[DFT-r2SCAN] CsO8S2Tl in R-3: volume per atom = 16.1 Å³/atom
[DFT-r2SCAN] Au4InAl intermetallic in C2/m: Fermi-level DOS projected onto Au 5d orbitals (per eV per Au atom) = 0.065, Fermi-level DOS projected onto In 5s orbitals (per eV per In atom) = 0.15, Fermi-level DOS projected onto In 5p orbitals (per eV per In atom) = 0.29, Fermi-level DOS projected onto Al 3p orbitals (per eV per Al atom) = 0.28
[r2SCAN+rVV10] (O2)SnF5 in C2: N_V (300 K) = 1.8e+21 cm⁻³, spacing between the uppermost valence band and the next one of like spin = 0.34 eV, depth of the opposite-spin valence-band top below the VBM = 0.39 eV
[r2SCAN+rVV10] UHBr2 in P63/mmc: magnitude of the Br quadrupole coupling constant = 22.4 MHz, highest nuclear quadrupole resonance frequency of bromine = 11.2 MHz